Calculated properties

According to LDA, palladium at the magnesium position (Pd_Mg) (site 1 of 2) in Mg2SiO4 (space group P-3m1, no. 164) (1 in every 8 substituted) has a M_tot per cell of 1.998 μ_B and a highest spin moment of any atom of 1.368 μ_B.